DFT results

[HSE06] (V_As + F) near the interface of cation-terminated In0.5Ga0.5As(001) with overlying Al2O3, 4.9 Å beneath interface 1 in In0.5Ga0.5As, upper cation-terminated (001) In0.5Ga0.5As–Al2O3 interface (remark: one site in one model; includes a wider rearrangement of the stack; not checked against measurements): binding energy of F relative to an interstitial F 6.6 Å into the In0.5Ga0.5As, EF at the VBM of In0.5Ga0.5As (positive = bound) = 2.38 eV, ΔEb (positive if bound) with respect to F_i 6.6 Å deep in the In0.5Ga0.5As, EF at midgap(In0.5Ga0.5As) = 2.02 eV, Eb (positive = bound) vs. F_i at 6.6 Å depth in In0.5Ga0.5As, EF = E_CBM of In0.5Ga0.5As = 1.69 eV